First-principles data

The etch step (*O)SiF3 + HF(g) + H2O(g) → *OH + H2O(g) + SiF4(g) (HF breaking the last Si-O back bond, with H2O as the proton's relay; once the site has reacted with 2 HF) on α-cristobalite SiO2(101) surface with 4.9 NH2 groups per nm² (periodic slab with a lateral area of 1.63 nm²) was studied in r2SCAN+rVV10 (remark: the surface is metastable, as it has a lower form), where its highest occupied level of the slab (before the step, relative to vacuum) equals -6.18 eV, its lowest unoccupied level of the slab (before the step, relative to vacuum) equals -0.70 eV, its highest occupied level of the slab (after the step, with any gaseous product gone, relative to vacuum) equals -5.72 eV and its lowest unoccupied level of the slab (after the step, with any gaseous product gone, relative to vacuum) equals -0.58 eV.